| Formula | Case | Method | Remark | ⁷¹Ga quadrupole coupling C_Q (eQV_zz/h) [MHz] |
|---|---|---|---|---|
| amorphous Ga2O3 (a-Ga2O3) | Ga atom (bonded to 5 O at 1.88 to 2.25 Å), no defects, quench #8 | LAK on r²SCAN geometries | such values missed their lab check; a learned potential made the glass | 22.6 |